Calculated properties

Q: What does PET-OMat-S (machine-learned potential) give for P incorporated on the Ge sublattice (site 4 of 4) in SiGe7 in Cmm2 (1-in-28 doping, with -1% equibiaxial strain parallel to (110))?
A: The energy of substitution is 0.1 eV.

Task: estimate the PET-OMat-S (machine-learned potential) result for a neutral Ga vacancy in PbGaTa6 in Pm-3 (relative to the pure elements, supercell of 32 atoms).
Answer: E_form 4.1 eV

Q: What does PBE give for MoW2 (001) in I4/mmm (t_film = 18.9 Å)?
A: The E_surf is 4.2 J/m2.

Task: estimate the PBEsol result for Ti2Zr in P6/mmm.
Answer: DOS within ~0.4 eV of E_F 1.138 states/eV per atom

Q: What does PBE give for Zn3SO2 (110) in Cmc21 (t_film = 10.4 Å)?
A: The E_surf is 0.5 J/m2.

Q: What does PBEsol give for Nb incorporated on the Hf sublattice (site 2 of 2) in WMoHf2O10 in Cm (1 of 4 replaced)?
A: The DOS within ~0.4 eV of E_F is 0.055 states/eV per atom.

Task: estimate the PET-OMAD-S (machine-learned potential) result for a 2D slab of Ga3In3S3Te2Se.
Answer: ΔH_f -0.4 eV/atom

Task: estimate the PBE result for Ga2AlB3N3P3 in P31m.
Answer: volume 12 A^3/atom

Q: What does LDA give for ZnMgO2 (11-20) in R-3m (t_film = 7.4 Å)?
A: The average nearest-neighbour interatomic distance is 2.017 Å, the geometric slab thickness excluding atomic radii is 5.856 Å and the closest atom–atom distance is 1.979 Å.

Task: estimate the r2SCAN result for As substituting for S in a sheet of WS2 (1 in 24) (remark: doubtful).
Answer: vacuum work function 5.9 eV

Task: estimate the PET-OMat-S (machine-learned potential) result for Ge incorporated on the Sb sublattice in In3As2Sb in P3m1 (1 of 4 replaced).
Answer: energy of substitution 0.6 eV

Q: What does HSE06@PBE give for CsNiCl3-type caesium cadmium bromide (10-10) (t_film = 19.8 Å)?
A: The ionisation energy is 6.5 eV.